According to PBEsol+D3(BJ), monoclinic BiSbSe<sub>2</sub>Te (P2<sub>1</sub>/m) (at 3 GPa) has a volume of 26.4 Å³ per atom.
At the MACE-MPA-0 (machine-learned potential) level, cubic Ti<sub>6</sub>RhNi (Pm-3) shows a formation energy of -0.31 eV per atom.